First-principles data

crystal	space group	case	method	density of states within about 0.2 eV of the Fermi energy [states/eV per atom]	energy relative to the unstrained structure [meV/atom]	shear stress component [GPa]
Sr2IrRhZn4	Amm2	+3.38% shear strain between [001] and [100]	DFT (r2SCAN)	0.479	1.187	0.530